Simulation summary

According to GGA-PBEsol, Cd2SSe in R3m has a lowest zone-center optical phonon frequency (negative if imaginary) of 36.92 cm^-1, a direction-averaged lattice contribution to the thermal conductivity at 300 K of 8.905 W/m·K, a κph(300 K) perpendicular to the c axis of 8.261 W/m·K, a lattice thermal conductivity parallel to c (300 K) of 10.19 W/m·K and a directionally averaged lattice thermal conductivity at 300 K without isotope scattering of 9.182 W/m·K. According to r2SCAN meta-GGA, AlBiGa₄P₂Sb₂ in Cm has a formation energy per atom of -0.27 eV atom⁻¹. According to GFN1-xTB (tight binding), Al₄As₃Sb in Pmm2 has a lowest zone-center optical phonon frequency (negative if imaginary) of -29.15 cm^-1. At the GGA-PBEsol level, SrOs2O6 in P-31m (+0.5% biaxial strain in the (0001) plane) shows a lowest zone-center optical phonon frequency (negative if imaginary) of 103.5 cm^-1. At the r2SCAN meta-GGA level, Cu₂S₂SiTe₂Zn in C2 (biaxially strained by -0.75% in the (001) plane) shows a lowest zone-center optical phonon frequency (negative if imaginary) of 67.72 cm^-1. According to GGA-PBEsol, TaNb2Pd6Al3 in Cmmm has an atomic volume of 14.8 A^3/atom. According to PET-OMat-S (machine-learned potential), B₂Ir₂LaN₂Y in P4mm has a bulk modulus K of 197 GPa. According to HSE06 hybrid DFT, gold indium sulfide (AuInS₂) in R3̄m has a calculated energy gap of 1.84 eV.